Simulation summary

| Compound | Symmetry | Theory | low-frequency dielectric constant |
|---|---|---|---|
| Y<sub>2</sub>WO<sub>6</sub> (yttrium oxytungstate) | P2<sub>1</sub>2<sub>1</sub>2<sub>1</sub>, no. 19 | r2SCAN | 18.1 |